PET-OMat-S+D3(BJ) (machine-learned potential) run on SnSSe (P21/m), sheet, 2 layers finished: cleavage energy = 0.35 J/m^2
MACE-MPA-0 (machine-learned potential) run on TaMo3S8 (#187), Re replacing Mo (site 1 of 2), 1 in every 9 substituted (remark: doubtful: it includes the strain energy of another functional's geometry) finished: substitution energy E_sub = 1.51 eV